Simulation summary

Within DFT (PBE), LiCo$_{2}$O$_{4}$ (space group No. 10) (uniaxial [010] strain of +1.5%) is found to have a longest distance from O to its first shell of neighbours of 2.164 Å and a mean transverse strain of -0.412 %. Cr3AlN (space group Pm-3m) was studied in DFT-LDA, where its Poisson's ratio (Hill average) equals 0.304, its longitudinal speed of sound in a polycrystal equals 8.484 km/s, its transverse speed of sound in a polycrystal equals 4.501 km/s and its elastic Debye temperature equals 683.1 K.